Simulation summary

Calculations on an N atom (in C4H15HfN4; bonded to 2 C and Hf; one of 2 alike) of the adsorbed product of the step N-Hf(NMe2)3* + N2H4 → N-Hf(NMe2)2(NHNH2)* + HNMe2 (earlier: Hf(NMe2)4 binds at N-H and loses NMe2 as HNMe2) on β-Si3N4(0001) with 6.0 NH2 and 6.0 NH per nm² (coverage 0.67 per nm²) with HSE06 ΔSCF on r2SCAN+rVV10 geometries (remark: not checked against measurements; the product may have lower forms) yield a core-level shift (CLS) of N 1s referenced to the N atom with 2 C and one Hf as nearest neighbors in an isolated Hf(NMe2)4 molecule of -1.77 eV.
Calculations on an N atom (bonded to 3 Ga at 1.87 to 1.98 Å and 1 Al at 1.94 Å; 3.2 Å from the defect's centre; 6.1 Å into the Al0.25Ga0.75N from the interface at the N face (000-1) of Al0.25Ga0.75N) at an N vacancy (charge +3; 6.1 Å into the Al0.25Ga0.75N from the interface at the N face (000-1) of Al0.25Ga0.75N) in a stack of Al0.25Ga0.75N(0001) with an overlayer of Al2O3 with r2SCAN ΔSCF on HSE06 geometries (remark: atoms' shifts narrowly missed their lab check; one small model of the interface; the glass has partly ordered) yield a shift in the nitrogen 1s core-electron binding energy from its mean inside the pristine Al0.25Ga0.75N of 1.34 eV.